First-principles data

r²SCAN gives YScSe2 (space group R-3m) a formation energy of -1.90 eV per atom.